First-principles data

AMSET (on r²SCAN's bands) run on MgK2H4 in #139, wavelength: 248, thickness: 2000, diameter: 50, bias: 3, gap: HSE06, bands: semilocal finished: μn (photodiode) = 264.1 cm²/Vs, photodiode hole mobility μh = 37.0 cm²/Vs
AMSET (on r²SCAN's bands) run on Sn2K2O3 in #59 finished: μn (photodiode) = 59.2 cm²/Vs, photodiode hole mobility μh = 138.8 cm²/Vs